DFT results

PbSeO3 (P21/m), +0.8% biaxial strain in the (001) plane | rVV10 (remark: without LO-TO splitting) | highest optical phonon frequency at Γ 722 cm^-1
monoclinic HfPt2Se6 (C2/m, no. 12) | PBE+D3(BJ) (remark: without LO-TO splitting) | highest optical phonon frequency at Γ 230 cm^-1
cubic Li3Bi (Fm-3m, no. 225) | PET-OMat-S (machine-learned potential) (remark: without LO-TO splitting) | highest optical phonon frequency at Γ 309 cm^-1
monoclinic InGaO3 (Cm, no. 8) | GGA-PBE (remark: without LO-TO splitting) | highest optical phonon frequency at Γ 703 cm^-1
rhombohedral YInGa2O6 (R3, no. 146) | MACE-MPA-0 (machine-learned potential) (remark: without LO-TO splitting) | highest optical phonon frequency at Γ 613 cm^-1
orthorhombic WCoCuAl (Pmm2, no. 25) | MACE-MPA-0 (machine-learned potential) (remark: doubtful: it relaxed to a cell whose proportions differ from the given one's by over 8%; without LO-TO splitting) | highest optical phonon frequency at Γ 305 cm^-1
tetragonal MgLu2O4 (I4/mmm, no. 139), at 6 GPa | GGA-PBE (remark: doubtful; without LO-TO splitting) | highest optical phonon frequency at Γ 906 cm^-1
NbZn2 (Fd-3m) | GGA-PBE (remark: without LO-TO splitting) | highest optical phonon frequency at Γ 323 cm^-1